{"formula": "cherepanovite (rhodium monoarsenide)", "xc": "DFT-r2SCAN", "formation energy from the elements [eV atom⁻¹]": -0.53}
{"formula": "ZnSnAsSb", "sg": "Cc", "xc": "SG4", "formation energy from the elements [eV atom⁻¹]": -0.04}
{"formula": "Br12 La3 Pu1", "sg": "P6̄", "xc": "PET-OMat-S (machine-learned potential)", "formation energy from the elements [eV atom⁻¹]": -2.07}
{"formula": "Au4 Pd3 Sc1 Ti1", "sg": "Cm", "xc": "PET-MAD-S 1.6 (machine-learned potential)", "formation energy from the elements [eV atom⁻¹]": -0.59}
{"formula": "Pd2 Pt7", "sg": "P3̄1m", "xc": "DFT (LDA)", "remark": "doubtful: it includes the strain energy of another functional's geometry", "formation energy from the elements [eV atom⁻¹]": -0.01}
{"formula": "Mg3Zn5S3O2SeTe2", "sg": "Pmm2", "xc": "DFT-r2SCAN", "formation energy from the elements [eV atom⁻¹]": -1.15}
{"formula": "Al1 Ca1 Ga2 Pd4", "sg": "R3̄m", "xc": "DFT-r2SCAN", "formation energy from the elements [eV atom⁻¹]": -0.75}
{"formula": "As1 Ir1 Te1", "sg": "Pmn2₁", "xc": "PET-OMat-S+D3(BJ) (machine-learned potential)", "formation energy from the elements [eV atom⁻¹]": -0.42}
{"formula": "Ni3Fe", "sg": "P63/mmc", "xc": "SCAN+rVV10", "remark": "doubtful: it includes the strain energy of another functional's geometry", "formation energy from the elements [eV atom⁻¹]": -0.13}
{"formula": "Ag2 Al6 Co6 Cu1", "sg": "Fmmm", "xc": "DFT-r2SCAN", "remark": "doubtful: it includes the strain energy of another functional's geometry", "formation energy from the elements [eV atom⁻¹]": -0.19}
{"formula": "Ga1 Mg1 Zn1", "sg": "P6̄m2", "xc": "DFT-HSE06", "remark": "doubtful: it includes the strain energy of another functional's geometry", "formation energy from the elements [eV atom⁻¹]": -0.09}
{"formula": "B1 Mg2", "sg": "P3̄m1", "xc": "DFT-PBEsol", "formation energy from the elements [eV atom⁻¹]": -0.05}
{"formula": "W2MoGe2Si4", "sg": "I4mm", "xc": "DFT-HSE06", "remark": "doubtful: it includes the strain energy of another functional's geometry", "formation energy from the elements [eV atom⁻¹]": -0.28}
{"formula": "Fe2 Pd1 Pt1 Te8", "sg": "C2/m", "xc": "SevenNet-0 (machine-learned potential)", "formation energy from the elements [eV atom⁻¹]": -0.30}
{"formula": "UWC2", "sg": "Pnma", "xc": "MACE-MPA-0 (machine-learned potential)", "formation energy from the elements [eV atom⁻¹]": -0.38}
{"formula": "Pt4 S5 Se5 Zr1", "sg": "Cm", "xc": "revTPSS", "remark": "doubtful: it includes the strain energy of another functional's geometry", "formation energy from the elements [eV atom⁻¹]": -0.54}